{"formula": "P on Si's site with added H near the interface of nitrided SiO2 on the polar faces of 4H-SiC", "case": "0.7 Å into the 4H-SiC from interface 1, the Si face, (0001), of 4H-SiC against nitrided SiO2", "xc": "DFT-HSE06", "remark": "one site in one model; this method missed its lab check", "transition level above valence band of 4H-SiC (+2/0) [eV]": 1.04}